Crystal & Case & Method & Remark & Isotropic ¹³C hyperfine coupling constant [MHz] & b(¹³C) (where A∥ = a + 2b) [MHz] & Site spin magnetisation (Voronoi-cell integration) [electrons] \\
\hline
cubic diamond (carbon) & Ga_C center, charge +1, spin 1, about C3v symmetry, nucleus: C with 4 C at 1.53 to 1.54 Å, 2.35 Å from the atom with the most spin, mean of 6 alike & DD-PBE0 on HSE06 geometries & probably depends on the cell's size & 5.94 & 2.51 & 0.035 \\
4H-carborundum & complex formed by an interstitial H atom and a vanadium substitutional on Si, 4H polytype, charge 0, spin 1, on the quasi-cubic site of Si, about Cs symmetry, nucleus: C with 3 Si at 1.84 Å and 1 V at 1.97 Å, 1.97 Å from the atom with the most spin, mean of 2 alike & PBEsol on HSE06 geometries & - & -8.86 & 1.60 & 0.013 \\